Calculated properties

With DFT (PBE), we obtain for K2MgCrF6 in I4/mmm (at 2.5 GPa) a computed VBM–CBM gap of 0.97 eV.